Computed values

Compound, Symmetry, System, Method, Remark, Segregation energy per Ru atom from the bulk to the relaxed fracture surface (negative for an embrittler) [eV], Relative change in relaxed cleavage energy compared with the pristine crystal [%]
Cu, "Fm3̄m, #225", "decohesion at a (111) layer of ruthenium atoms substituting for copper, Ru areal density 4.52 nm⁻², i.e. 1 per 4 in-plane primitive cells, uncharged cell, interlayer spacing 2.06 Å at the cut", r2SCAN, this method missed its lab check, 0.34, 7.9
Pt, "Fm3̄m, #225", "decohesion at a (111) layer of ruthenium atoms substituting for platinum, Ru areal density 3.72 nm⁻², i.e. 1 per 4 in-plane primitive cells, uncharged cell, interlayer spacing 2.27 Å at the cut", PBEsol on rescaled r2SCAN geometries, the same calculation in r2SCAN missed its lab check, 0.51, 8.3